crystal & space group & system & method & remark & result & experimental value \\
\hline
CrFeGaRu & F-43m, No. 216 & - & TM & - & reflectance at 589 nm 66.07 %; refractive index at 589 nm 5.266; extinction coefficient at 589 nm 4.777; refractive index at 193 nm 1.014; extinction coefficient at 193 nm 2.050 & - \\
Sr2Pt4Si3 & I-4m2 & -3% biaxial strain in the (100) plane & DFT (PBEsol) & doubtful: the k-mesh, or the interpolation on it, may be too coarse & reflectance at 589 nm 48.45 %; refractive index at 589 nm 2.612; extinction coefficient at 589 nm 2.687 & - \\
GaSiTa$_{6}$ & P-6m2, No. 187 & - & DFT (PBEsol) & - & reflectance at 589 nm 53.63 %; refractive index at 589 nm 3.438; refractive index at 193 nm 1.862; extinction coefficient at 193 nm 2.446 & - \\
1T-titanium diselenide & P-3m1, No. 164 & - & MS2 & - & reflectance at 589 nm 37.84 %; refractive index at 589 nm 2.047; extinction coefficient at 589 nm 1.972; refractive index at 193 nm 1.076; extinction coefficient at 193 nm 1.588 & refractive index = 5.92 \\
Cd$_{3}$S$_{3}$SeSn & P4/mmm, No. 123 & on the lattice of Cd3ZnS3Se & DFT (PBEsol) & - & reflectance at 589 nm 46.09 %; refractive index at 589 nm 3.393; extinction coefficient at 589 nm 2.424; refractive index at 193 nm 1.299; extinction coefficient at 193 nm 2.033 & - \\
Ba$_{2}$CoO$_{6}$Se & Fm-3m, No. 225 & - & r2SCAN meta-GGA & - & reflectance at 589 nm 15.47 %; refractive index at 589 nm 2.240; extinction coefficient at 589 nm 0.320; refractive index at 193 nm 2.373; extinction coefficient at 193 nm 0.781 & - \\
molybdenum trichloride (MoCl$_{3}$) & Pm-3m, No. 221 & at 1 GPa & DFT (PBEsol) & doubtful: two programs disagree under PBEsol & reflectance at 589 nm 40.66 %; refractive index at 589 nm 0.297; extinction coefficient at 589 nm 0.566 & - \\
OTi$_{2}$Zr$_{2}$ & P4/mmm, No. 123 & +0.8% biaxial strain in the (110) plane & r2SCAN meta-GGA & - & reflectance at 589 nm 59.38 %; refractive index at 589 nm 3.213; extinction coefficient at 589 nm 3.727; refractive index at 193 nm 1.025; extinction coefficient at 193 nm 1.821 & - \\
Rb2SnCl4I2 & I4/mmm & - & r2SCAN meta-GGA & - & reflectance at 589 nm 11.30 %; refractive index at 589 nm 2.012; extinction coefficient at 589 nm 0.033; refractive index at 193 nm 2.297; extinction coefficient at 193 nm 1.137 & - \\
germanium monoxide (GeO) & Pmma, No. 51 & - & rev-vdW-DF2 & - & reflectance at 589 nm 19.34 %; refractive index at 589 nm 1.951; extinction coefficient at 589 nm 0.983; refractive index at 193 nm 2.098; extinction coefficient at 193 nm 1.409 & GeO (amorphous): refractive index = 1.78 \\
TiP-type AsHf & - & +1% biaxial strain in the (0001) plane & r2SCAN meta-GGA & - & reflectance at 589 nm 51.47 %; refractive index at 589 nm 2.654; extinction coefficient at 589 nm 2.919; refractive index at 193 nm 1.965; extinction coefficient at 193 nm 2.398 & - \\
NZn & F-43m, No. 216 & on the lattice of CoN & r2SCAN meta-GGA & - & reflectance at 589 nm 92.55 %; refractive index at 589 nm 0.276; extinction coefficient at 589 nm 3.631; refractive index at 193 nm 1.860; extinction coefficient at 193 nm 0.358 & - \\
In2B2Al3As7 & R3m & - & r2SCAN meta-GGA & - & reflectance at 589 nm 33.01 %; refractive index at 589 nm 3.637; extinction coefficient at 589 nm 0.462; refractive index at 193 nm 1.384; extinction coefficient at 193 nm 2.702 & - \\
B$_{3}$InN$_{3}$P & Amm2, No. 38 & - & SCAN & doubtful & reflectance at 589 nm 30.70 %; refractive index at 589 nm 2.345 & - \\
Hf3Ta2WN6 & P3m1 & - & r2SCAN meta-GGA & doubtful: two programs disagree under PBEsol & reflectance at 589 nm 40.19 %; extinction coefficient at 589 nm 1.967; extinction coefficient at 193 nm 1.558 & - \\
CuAu-type copper indium sulfide & - & -1% uniaxial strain along [110] & DFT (PBEsol) & - & reflectance at 589 nm 26.63 %; refractive index at 589 nm 2.858; extinction coefficient at 589 nm 0.835; refractive index at 193 nm 1.809; extinction coefficient at 193 nm 1.792 & unstrained CuInS2 (chalcopyrite, I-42d): refractive index = 2.6 \\
CoLa$_{5}$Sn & P4/mmm, No. 123 & - & DFT-LDA & - & reflectance at 589 nm 61.00 %; refractive index at 589 nm 2.670; extinction coefficient at 589 nm 3.730; refractive index at 193 nm 0.593; extinction coefficient at 193 nm 2.026 & - \\
GeNiOS & P4/nmm, No. 129 & - & rev-vdW-DF2 & - & reflectance at 589 nm 37.31 %; refractive index at 589 nm 2.064; extinction coefficient at 589 nm 1.944; refractive index at 193 nm 1.906; extinction coefficient at 193 nm 0.964 & - \\
copper(I) phosphate (Cu$_{3}$PO$_{4}$) & P-43m, No. 215 & - & MS0 & - & reflectance at 589 nm 13.58 %; refractive index at 589 nm 2.092; extinction coefficient at 589 nm 0.351; refractive index at 193 nm 1.824; extinction coefficient at 193 nm 0.751 & - \\
Bi$_{2}$FeAlO$_{6}$ & P4/mmm & - & DFT (PBEsol) & doubtful & reflectance at 589 nm 28.75 %; refractive index at 589 nm 3.094; extinction coefficient at 589 nm 0.781; refractive index at 193 nm 2.147; extinction coefficient at 193 nm 2.299 & - \\
discandium carbide (Sc$_{2}$C) & P-3m1, No. 164 & at 16 GPa & LAK & - & reflectance at 589 nm 34.45 %; refractive index at 589 nm 3.003; extinction coefficient at 589 nm 1.517; refractive index at 193 nm 1.635; extinction coefficient at 193 nm 1.462 & - \\
GaLu$_{4}$Mg$_{3}$ & P4/mmm, No. 123 & on the lattice of Mg3Y4Ga & DFT (PBEsol) & - & reflectance at 589 nm 56.65 %; refractive index at 589 nm 2.318; extinction coefficient at 589 nm 3.222; refractive index at 193 nm 0.881; extinction coefficient at 193 nm 2.056 & - \\
alpha-tungsten monoboride & I4$_{1}$/amd, No. 141 & +4.5% uniaxial strain along [100], other dimensions held & r2SCAN meta-GGA & - & reflectance at 589 nm 62.40 %; refractive index at 589 nm 3.518; extinction coefficient at 589 nm 4.125; refractive index at 193 nm 2.260; extinction coefficient at 193 nm 2.535 & - \\
Ag$_{4}$Ga$_{3}$MgSr$_{2}$ & P-4m2, No. 115 & - & r2SCAN meta-GGA & - & reflectance at 589 nm 71.02 %; refractive index at 589 nm 1.392; extinction coefficient at 589 nm 3.673; refractive index at 193 nm 0.972; extinction coefficient at 193 nm 1.652 & - \\